Calculated properties

At the PBE0@PBE level, tetragonal In2AlP3 (I-4m2) (lattice fixed to that of In2AlAs3) shows a calculated E_g^dir of 1.931 eV.
According to Stillinger-Weber (force field), rhombohedral CdZn3S3Se (R3m) (remark: without LO-TO splitting) has a highest optical phonon frequency at Γ of 449 cm^-1.
At the PBE level, trigonal lanthanum yttrium oxide (P3m1) shows a length of lattice vector a of 3.812 Å, a lattice constant c of 6.047 Å, a ρ of 6.018 g/cm³, a nearest-neighbor distance averaged over all atoms of 2.333 Å, a shortest Y–neighbor distance in the first coordination shell of 2.232 Å and a longest Y bond length in the first coordination shell of 2.244 Å.
According to revPBE, tetragonal LaHf2TaO8 (I-4) (lattice fixed to that of LuHf2TaO8) has a calculated E_g^dir of 4.054 eV.
According to PBEsol, a two-dimensional crystal of indium monosulfide (lattice fixed to that of InSe) has an E_vac − E_CBM of 4.92 eV.
At the r²SCAN level, cubic Sn5C3 (P-43m) shows an incompressibility of 90 GPa.
At the r²SCAN level, bilayer iridate Sr3Ir2O7 (Ccce) (under uniaxial strain of +2% in the [100] direction, other dimensions fixed) shows a uniaxial stress (tension positive) of 3.916 GPa.
According to LDA, monoclinic Ge5C3 (Cm) ((001) biaxial strain, ε = +1.5%) has an average DOS within approximately ±0.2 eV of the Fermi level of 0.118 states/eV per atom.